First-principles data

Cs3TlF4 (R3m)
functional: PET-MAD-S 1.6 (machine-learned potential)
G_H: 8.98 GPa
aggregate Young's modulus Y (VRH): 23.69 GPa
elastic tensor component C11: 35.53 GPa
elastic tensor component C12: 16.63 GPa
elastic tensor component C13: 16.80 GPa
elastic tensor component C33: 26.92 GPa